When a neutral V_Ga center in Pt3Ga7 in #229 (Wyckoff position 12d at (0.25, 0, 0.5), in the Ga-rich limit) is calculated with DFT (r2SCAN), the defect formation energy without geometry optimisation is 1.63 eV and the change in total magnetic moment is 0.0 μB.

When a V_P center in CdZnGe2P4 in #82 (defect formation energy minimized over growth conditions) is calculated with r2SCAN with HSE06 band edges, the defect formation energy of the +3 charge state for EF at the valence band edge is 1.67 eV, the defect formation energy of the +2 charge state for EF at the valence band edge is 1.76 eV, the defect formation energy of the +1 charge state for EF at the valence band edge is 1.29 eV, the defect formation energy of the 0 charge state for EF at the valence band edge is 1.76 eV, the defect formation energy of the -1 charge state for EF at the valence band edge is 2.51 eV and the defect formation energy of the -2 charge state for EF at the valence band edge is 4.46 eV.

When BiSbAs in #12 is calculated with r2SCAN+rVV10, the average volume per atom is 29.6 Å³ per atom.

When the monoclinic CuF2(1 0 0) surface (F-terminated, with Cu beneath) is calculated with DFT (r2SCAN), the mean of the two principal surface stresses (tension positive) is 0.6 N/m.

When interstitial Bi in BiI3 in P-31m is calculated with r2SCAN+rVV10 with HSE06 band edges (remark: further charges may be stable), the zero-phonon line for electron capture in charge state +2 is 1.46 eV, the lattice relaxation energy for electron capture by the +2 charge state is 1.03 eV, the average phonon energy ⟨ħω⟩ for electron trapping at a defect of charge +2 is 6 meV, the lower-bound estimate of the Huang–Rhys parameter S for electron trapping in charge state +2 is 183.2 and the classical CC-diagram barrier to nonradiative electron trapping by a defect of charge +2 is 0.04 eV.

We ran hybrid DFT (HSE06) on the InGa2AlO6(0 0 1) surface in #15 (O-terminated, with 2 O beneath, from the bulk band edges) and found that its electron affinity (EA) is 4.34 eV.

When an Al_Mg center in Mg2HfO4 in #12 is calculated with r2SCAN with HSE06 band edges (remark: further charges may be stable), the (1+/0) thermodynamic transition level above the valence band edge is 4.93 eV and the (1+/0) thermodynamic transition level below the conduction band edge is 0.55 eV.

We ran r2SCAN+rVV10 on the K2SeBr6(1 0 1) surface in #128 (Br-terminated, with KBr beneath, from the bulk band edges) and found that its electron affinity (EA) is 4.51 eV.

We ran r2SCAN with HSE06 band edges on C on N's site in InAlN2 in Pna21 (site 4a at 0.1 0.15 0.41) and found that its emission bandwidth at 300 K for hole capture by a center of charge -1 is 0.40 eV.

When the (Cl_Se–V_Se) defect complex in ZnSe is calculated with DFT (r2SCAN) (remark: the host may rearrange around Cl_Se–v_Se(+1)), the binding energy Eb (positive means attraction) for (Cl_Se-V_Se)^1+ from Cl_Se^1+ + V_Se^0 is 0.33 eV.

When the (0001) surface of TiP2O6F2 in P-3 (ending in F over P, from the bulk band edges) is calculated with r2SCAN+rVV10, the electron affinity (EA) is 5.14 eV.

We ran hybrid DFT (HSE06) on the CdZnTe2(10-10) surface in #156 (ZnTe-terminated, with CdTe beneath, from the bulk band edges) and found that its electron affinity (EA) is 3.97 eV.